formula	symmetry	case	theory	longitudinal elastic constant supplied to AMSET [GPa]
BiRhSe	P213	-	strained cells' stresses (r²SCAN)	195
triclinic Cu2Mg3(AsO4)4	P1, triclinic	-	strained cells' stresses (r²SCAN+U)	95
tetragonal B2AsP	I-42d, tetragonal	-	strained cells' stresses (r²SCAN+rVV10)	365
FeSi4P4	P1	temperature: 900, carriers: holes, doping: 19	DFT (r2SCAN)	254
orthorhombic K2GeP2	Ibam, orthorhombic	-	strained cells' stresses (r²SCAN+rVV10)	45
orthorhombic Cu2SiS3	Cmc21, orthorhombic	-	strained cells' stresses (r²SCAN)	142
MgZn4Se5	P3m1	-	strained cells' stresses (r²SCAN)	95
Cu2HgSiSe2S2	C2	-	strained cells' stresses (r²SCAN)	110
monoclinic Ca2W3O8	Cm, monoclinic	-	strained cells' stresses (r²SCAN+U)	229
Sc2SeS2	Immm	-	strained cells' stresses (r²SCAN+rVV10)	114
chalcopyrite copper aluminum disulfide	-	-	strained cells' stresses (r²SCAN)	140
tetragonal BeZnSi2As4	I-4, tetragonal	-	strained cells' stresses (r²SCAN)	153
CdGe2O5	P-1	-	strained cells' stresses (r²SCAN+rVV10)	240
rhombohedral Zn3In2Te6	R3, rhombohedral	-	strained cells' stresses (r²SCAN+rVV10)	63
tetragonal ordered Ga0.5Al0.5Sb	I-42d, tetragonal	-	strained cells' stresses (r²SCAN+rVV10)	101
trigonal ordered Mg0.8Cd0.2Se	P3m1, trigonal	-	strained cells' stresses (r²SCAN)	72
rhombohedral NaBiTe2	R-3m, rhombohedral	-	strained cells' stresses (r²SCAN+rVV10)	58
orthorhombic Ag2GeS3	Cmc21, orthorhombic	-	strained cells' stresses (r²SCAN+rVV10)	75
monoclinic Ca2P2Se6	P21/c, monoclinic	-	strained cells' stresses (r²SCAN+rVV10)	63
imiterite (Ag2HgS2)	P21/c	-	strained cells' stresses (r²SCAN+rVV10)	86
trigonal ZnHfN2	P3m1, trigonal	temperature: 600, carriers: electrons, doping: 19	DFT (r2SCAN)	325
tetragonal ordered Ba0.75Sr0.25MoO4	P-4, tetragonal	temperature: 900, bands: hse06, carriers: electrons, doping: 19	strained cells' stresses (r²SCAN+U)	102
orthorhombic ordered RbTe0.5S0.5	Pnma, orthorhombic	-	strained cells' stresses (r²SCAN)	28
monoclinic K3SiTe3	C2/m, monoclinic	-	strained cells' stresses (r²SCAN+rVV10)	32
zircon-type yttrium orthovanadate	-	-	strained cells' stresses (r²SCAN)	210
cubic ordered Hg0.25Cd0.75Se	P-43m, cubic	-	strained cells' stresses (r²SCAN+rVV10)	72
monoclinic Sr2SiS4	P21/m, monoclinic	-	strained cells' stresses (r²SCAN+rVV10)	70
monoclinic Sr3GeBr2	C2/m, monoclinic	temperature: 600, bands: hse06, carriers: holes, doping: 19	strained cells' stresses (r²SCAN)	43
Ag2BiO3	Pnn2	-	strained cells' stresses (r²SCAN)	125
rhombohedral Sc3InS6	R3, rhombohedral	-	strained cells' stresses (r²SCAN)	130
rhombohedral LaWN3 (lanthanum tungsten nitride)	R3c, rhombohedral	-	strained cells' stresses (r²SCAN)	258
Hf2N2S	Immm	-	strained cells' stresses (r²SCAN)	239